Computed values

Fe2MoAl (space group Fm-3m, No. 225) was studied in DFT (r2SCAN), where its unscreened Drude plasma frequency ħω_p equals 4.27 eV, its position of the lowest plasmon resonance equals 20.94 eV, its solar absorptance at zero transmittance equals 41 %, its visible light transmission (VLT) through a 10 nm film equals 18 % and its mean imaginary part of the interband dielectric function from 800 to 2500 nm equals 33.